Calculated properties

formula	case	functional	change in the cation's energy on relaxing from the neutral's geometry [eV]
gaseous Ga(NHMe)	name: (methylamido)gallium	ωB97M-V//ωB97X-D3(BJ)	-0.63
gaseous GaMe2(NC4H8)	name: dimethyl(pyrrolidino)gallium	ωB97M-V//ωB97X-D3(BJ)	-0.62